DFT results

Sc2Sb2SeS3Te2, free-standing 2D crystal by DFT-PBEsol -> average two-dimensional elastic modulus E2D 66.38 N/m
ordered AlSe0.5S0.5, free-standing 2D crystal by MACE-MPA-0 (machine-learned potential) -> average two-dimensional elastic modulus E2D 71.00 N/m